HfTiSn2O8 [P3m1], +1.5% uniaxial strain along [0001], other dimensions held / PBE (remark: doubtful) / hole eff. mass (directional harmonic avg.) 3.760 m0